{"compound": "Si-H bond cleavage in SiH2(CH3)-H, a cluster model of H-rich SiC or SiCO, by aqueous HF2⁻", "system": "3 further explicit waters, etchant at 1 mol/L, associative path", "method": "LC-ωPBE-D3(BJ)/SMD//B3LYP-D4", "remark": "this method missed its lab check; the change with temperature is unreliable", "log10 of the reaction rate per bond in 1/s from the Eyring equation at 80 °C with 1 M etchant": -0.8}
{"compound": "aqueous cleavage of the Si-O bond of Si-OH at a corner of the cube Si8O12, whose other corners bear H (a cluster model of SiO2) by acid hydrolysis with H3O⁺", "system": "3 further explicit waters, etchant at 1 mol/L, associative path", "method": "LC-ωPBE-D3(BJ)/SMD//B3LYP-D4", "remark": "this method missed its lab check; the change with temperature is unreliable; probably too high, as the hydronium must stay beside the bond", "log10 of the reaction rate per bond in 1/s from the Eyring equation at 80 °C with 1 M etchant": -2.4, "log10 of the reaction rate per bond in 1/s from the Eyring equation at 160 °C with 1 M etchant": -1.4}
{"compound": "cleavage of the Cd–Se bond by aqueous OH⁻ in the Cd(OH)(H2O)2-SeH cluster model of CdSe", "system": "3 further explicit waters, etchant at 1 mol/L, hydrolysis", "method": "r²SCAN-D4/SMD//B3LYP-D4", "remark": "this method missed its lab check; the change with temperature is unreliable; the metal has fewer neighbors than in many solids, so may react far more easily than its film; the metal may hold too few waters; ωB97M-V's barriers on metals are below measured ones", "log10 of the reaction rate per bond in 1/s from the Eyring equation at 80 °C with 1 M etchant": 3.8}
{"compound": "SiH(OH)-Si + ClO⁻ reaction (aqueous Si-Si oxidation, Si(100) modeled as an edge of the H-terminated Si10 cage)", "system": "3 further explicit waters, etchant at 1 mol/L, multistep oxidation", "method": "r²SCAN-D4/SMD//B3LYP-D4", "remark": "this method missed its lab check; the change with temperature is unreliable; only the oxidant's O transfer was searched, and its Cl transfer may be much faster", "log10 of the reaction rate per bond in 1/s from the Eyring equation at 80 °C with 1 M etchant": 6.0}
{"compound": "the aqueous cleavage of the Si-O bond of Si(OH)3-OTi(OH)3 (a cluster model of a silicate of Ti) by OH⁻", "system": "3 further explicit waters, etchant at 1 mol/L, associative path", "method": "r²SCAN-D4/SMD//B3LYP-D4", "remark": "this method missed its lab check; the change with temperature is unreliable; the metal has fewer neighbors than in many solids, so may react far more easily than its film; the metal may hold too few waters; forms with a further bridge, which can be much lower, were left out", "log10 of the reaction rate per bond in 1/s from the Eyring equation at 80 °C with 1 M etchant": 3.1}
{"compound": "the aqueous cleavage of the In-As bond of In(OH)2(H2O)-AsH2 (a cluster model of InAs) by HF", "system": "no further explicit waters, etchant at 1 mol/L, a path on which the metal first binds the new group", "method": "PBE0-D3(BJ)/SMD//B3LYP-D4", "remark": "this method missed its lab check; the change with temperature is unreliable; the metal has fewer neighbors than in many solids, so may react far more easily than its film; the metal may hold too few waters; ωB97M-V's barriers on metals are below measured ones", "log10 of the reaction rate per bond in 1/s from the Eyring equation at 80 °C with 1 M etchant": -2.7}
{"compound": "the aqueous cleavage of the Mo-O bond of MoO2(OH)-OMoO2OH (a cluster model of MoO3) by HF", "system": "2 further explicit waters, etchant at 1 mol/L, a path on which the metal first binds the new group", "method": "LC-ωPBE-D3(BJ)/SMD//B3LYP-D4", "remark": "this method missed its lab check; the change with temperature is unreliable; the metal has fewer neighbors than in many solids, so may react far more easily than its film; the metal may hold too few waters; ωB97M-V's barriers on metals are below measured ones; forms with a further bridge, which can be much lower, were left out", "log10 of the reaction rate per bond in 1/s from the Eyring equation at 80 °C with 1 M etchant": 5.9}
{"compound": "water-induced Cd–Se bond scission in aqueous Cd(OH)(H2O)2-SeH (a molecular model of CdSe)", "system": "3 further explicit waters, in pure water, hydrolysis", "method": "r²SCAN-D4/SMD//B3LYP-D4", "remark": "this method missed its lab check; the change with temperature is unreliable; the metal has fewer neighbors than in many solids, so may react far more easily than its film; the metal may hold too few waters; ωB97M-V's barriers on metals are below measured ones", "base-10 logarithm of the per-bond Eyring rate (s⁻¹) in neat water at 80 °C": 4.6, "base-10 logarithm of the per-bond Eyring rate (s⁻¹) in neat water at 160 °C": 5.1}
{"compound": "aqueous cleavage of the Si-C bond of SiF3-CH=CH2 (a cluster model of a low-k film, as made or after a plasma) by F⁻", "system": "3 further explicit waters, etchant at 1 mol/L, associative path", "method": "r²SCAN-D4/SMD//B3LYP-D4", "remark": "this method missed its lab check; the change with temperature is unreliable", "log10 of the reaction rate per bond in 1/s from the Eyring equation at 80 °C with 1 M etchant": -1.2}
{"compound": "aqueous cleavage of the Si-O bond of Si(OH)3-OSO2OH (a cluster model of SiO2 in sulfuric acid) by water (helped by NH3)", "system": "3 further explicit waters, etchant at 1 mol/L, associative path", "method": "LC-ωPBE-D3(BJ)/SMD//B3LYP-D4", "remark": "this method missed its lab check; the change with temperature is unreliable", "log10 of the reaction rate per bond in 1/s from the Eyring equation at 80 °C with 1 M etchant": 7.9}
{"compound": "cleavage of the Ge–Si bond by aqueous OH⁻ in the Ge(SiH3)(OH)2-SiH3 cluster model of SiGe", "system": "4 further explicit waters, etchant at 1 mol/L, associative path", "method": "PBE0-D3(BJ)/SMD//B3LYP-D4", "remark": "this method missed its lab check; the change with temperature is unreliable; ωB97M-V's barriers for Ge and SiGe are far above those from measured etch rates", "log10 of the reaction rate per bond in 1/s from the Eyring equation at 80 °C with 1 M etchant": 0.4}
{"compound": "the aqueous cleavage of the Si-O bond of Si(OH)F2-OH by F⁻", "system": "3 further explicit waters, etchant at 1 mol/L, associative path", "method": "PBE0-D3(BJ)/SMD//B3LYP-D4", "remark": "this method missed its lab check; the change with temperature is unreliable", "log10 of the reaction rate per bond in 1/s from the Eyring equation at 80 °C with 1 M etchant": 1.6}
{"compound": "H3O⁺-assisted cleavage of the Si–O bond by H3PO4 in water for the Si(OH)3-OSi(OH)3 cluster model of SiO2", "system": "3 further explicit waters, etchant at 1 mol/L, its parts already together, associative path", "method": "PBE0-D3(BJ)/SMD//B3LYP-D4", "remark": "this method missed its lab check; the change with temperature is unreliable", "common logarithm of the transition-state theory (TST) rate per bond per second with 1 molar pre-associated etchant at 80 °C": 1.4, "common logarithm of the transition-state theory (TST) rate per bond per second with 1 molar pre-associated etchant at 160 °C": 1.2}
{"compound": "H2O2-mediated Ga-N cleavage of cluster Ga(NH2)2(NH3)-NHGa(NH2)2(NH3) (modelling GaN) in aqueous solution, O-O bond kept", "system": "3 further explicit waters, etchant at 1 mol/L, a path on which the metal first binds the new group", "method": "LC-ωPBE-D3(BJ)/SMD//B3LYP-D4", "remark": "this method missed its lab check; the change with temperature is unreliable; the metal has fewer neighbors than in many solids, so may react far more easily than its film; the metal may hold too few waters; ωB97M-V's barriers on metals are below measured ones; forms with a further bridge, which can be much lower, were left out", "log10 of the reaction rate per bond in 1/s from the Eyring equation at 80 °C with 1 M etchant": 6.7}
{"compound": "aqueous cleavage of the Si-O bond of Si(OH)2-O in the ring Si(OH)2O(SiH2O)3 (a cluster model of SiO2) by two HF", "system": "3 further explicit waters, etchant at 1 mol/L, its parts already together, associative path", "method": "r²SCAN-D4/SMD//B3LYP-D4", "remark": "this method missed its lab check; the change with temperature is unreliable", "common logarithm of the transition-state theory (TST) rate per bond per second with 1 molar pre-associated etchant at 80 °C": 3.7}
{"compound": "cleavage of the Si–Ge bond by aqueous HF2⁻ in the Si(OH)F2-GeH3 cluster model of SiGe", "system": "3 further explicit waters, etchant at 1 mol/L, associative path", "method": "ωB97M-V/C-PCM//B3LYP-D4", "remark": "this method missed its lab check; the change with temperature is unreliable; ωB97M-V's barriers for Ge and SiGe are far above those from measured etch rates", "log10 of the reaction rate per bond in 1/s from the Eyring equation at 80 °C with 1 M etchant": 5.8}
{"compound": "Si–Sb bond breaking in the Sb-doped Si model cluster SiF3–SbH2 by HF2⁻ in water", "system": "3 further explicit waters, etchant at 1 mol/L, associative path", "method": "ωB97M-V/C-PCM//B3LYP-D4", "remark": "this method missed its lab check; the change with temperature is unreliable", "log10 of the reaction rate per bond in 1/s from the Eyring equation at 80 °C with 1 M etchant": 7.3}
{"compound": "aqueous cleavage of the Si-O bond of Si(OSiH3)2(O⁻)-OSiH3 (a cluster model of SiO2 in an alkali) by water (helped by H3PO4)", "system": "3 further explicit waters, etchant at 1 mol/L, associative path", "method": "ωB97M-V/C-PCM//B3LYP-D4", "remark": "this method missed its lab check; the change with temperature is unreliable", "log10 of the reaction rate per bond in 1/s from the Eyring equation at 80 °C with 1 M etchant": 4.8, "log10 of the reaction rate per bond in 1/s from the Eyring equation at 160 °C with 1 M etchant": 6.0}
{"compound": "the aqueous cleavage of the Ti-O bond of Ti(OH)F2-OTi(OH)3 (a cluster model of TiO2) by OH⁻", "system": "3 further explicit waters, etchant at 1 mol/L, hydrolysis", "method": "r²SCAN-D4/SMD//B3LYP-D4", "remark": "this method missed its lab check; the change with temperature is unreliable; the metal has fewer neighbors than in many solids, so may react far more easily than its film; the metal may hold too few waters; ωB97M-V's barriers on metals are below measured ones; forms with a further bridge, which can be much lower, were left out", "log10 of the reaction rate per bond in 1/s from the Eyring equation at 80 °C with 1 M etchant": 6.3}
{"compound": "Al(OH)2(H2O)-AsH2 + Br2 reaction in water (Al–As bond oxidation, cluster model of AlAs)", "system": "3 further explicit waters, etchant at 1 mol/L, multistep oxidation", "method": "PBE0-D3(BJ)/SMD//B3LYP-D4", "remark": "this method missed its lab check; the change with temperature is unreliable; rough, as its top isn't a saddle; the metal has fewer neighbors than in many solids, so may react far more easily than its film; the metal may hold too few waters; ωB97M-V's barriers on metals are below measured ones", "log10 of the reaction rate per bond in 1/s from the Eyring equation at 80 °C with 1 M etchant": 11.5}
{"compound": "the aqueous cleavage of the B-O bond of B(OH)2-OSi(OH)3 (a cluster model of borosilicate glass) by HF2⁻", "system": "no further explicit waters, etchant at 1 mol/L, associative path", "method": "DLPNO-CCSD(T)/CBS//B3LYP-D4 plus ωB97M-V/SMD solvation", "remark": "this method missed its lab check; the change with temperature is unreliable; with so few waters the barrier may be far off", "log10 of the reaction rate per bond in 1/s from the Eyring equation at 80 °C with 1 M etchant": 4.1}
{"compound": "the aqueous cleavage of the Al-As bond of Al(OH)2(H2O)-AsH2 (a cluster model of AlAs) by acid hydrolysis with H3O⁺", "system": "3 further explicit waters, etchant at 1 mol/L, hydrolysis", "method": "ωB97M-V/C-PCM//B3LYP-D4", "remark": "this method missed its lab check; the change with temperature is unreliable; the metal has fewer neighbors than in many solids, so may react far more easily than its film; the metal may hold too few waters; ωB97M-V's barriers on metals are below measured ones", "log10 of the reaction rate per bond in 1/s from the Eyring equation at 80 °C with 1 M etchant": 5.2, "log10 of the reaction rate per bond in 1/s from the Eyring equation at 160 °C with 1 M etchant": 5.2}
{"compound": "aqueous cleavage of the Si-N bond of SiCl(OH)2-NHSiH3 (a cluster model of nitride with leftover Cl) by HO2⁻ (keeping its O-O bond)", "system": "3 further explicit waters, etchant at 1 mol/L, associative path", "method": "PBE0-D3(BJ)/SMD//B3LYP-D4", "remark": "this method missed its lab check; the change with temperature is unreliable; ωB97M-V's Si-N barriers are far below those from measured etch rates", "log10 of the reaction rate per bond in 1/s from the Eyring equation at 80 °C with 1 M etchant": 4.5}
{"compound": "oxalic acid cleavage of the Ta-O bond in TaO(OH)2-OTaO(OH)2, a cluster model of Ta2O5, in aqueous solution", "system": "3 further explicit waters, etchant at 1 mol/L, a path on which the metal first binds the new group", "method": "r²SCAN-D4/SMD//B3LYP-D4", "remark": "this method missed its lab check; the change with temperature is unreliable; the metal has fewer neighbors than in many solids, so may react far more easily than its film; the metal may hold too few waters; ωB97M-V's barriers on metals are below measured ones; forms with a further bridge, which can be much lower, were left out", "log10 of the reaction rate per bond in 1/s from the Eyring equation at 80 °C with 1 M etchant": 3.5}